1. HfPt2Si2 (I4/mmm, no. 139): RPA@r²SCAN energy of formation -0.65 eV per atom